Simulation summary

- Langmuir–Hinshelwood step AlF(a) + H(a) → Al(a) + HF(a) on the (111) face of Pt: optB88-vdW//rev-vdW-DF2 (remark: the same calculation in rev-vdW-DF2 missed its lab check; no saddle, and the path may rise further; the top lies below the separated reactants or products) energy of the proposed path's top above the separately adsorbed reactants 2.22 eV